barium-doped HfO2 in the polar Pca2_1 phase, Ba on 3.12% of cation sites with compensating V_O on 1.56% of O sites, (001) film at +2% biaxial strain, one quasi-random Hf31BaO63 cell
functional: r2SCAN+rVV10
effective CN of Ba: 7.0
average bond distance of Ba to its bonded neighbors: 2.610 Å
effective CN of Hf: 6.5
average bond distance of Hf to its bonded neighbors: 2.138 Å
effective CN of O: 3.3
average bond distance of O to its bonded neighbors: 2.140 Å